N2 Ta1 W1(11-20) (P-6m2, No. 187), film thickness 5.8 Å; DFT-r2SCAN; theoretical band-gap energy: 0.00 eV
SnPtS2Se2 (Pm), sheet, 3 layers; DFT-PBEsol; theoretical band-gap energy: 0.54 eV
Pb1 Se2 Sn1(100) (P4/nmm, No. 129), film thickness 4.3 Å; DFT-HSE06; theoretical band-gap energy: 1.87 eV
Mg1 Mn1 N2 (I-42d, No. 122); DFT-PBEsol (remark: doubtful); theoretical band-gap energy: 0.00 eV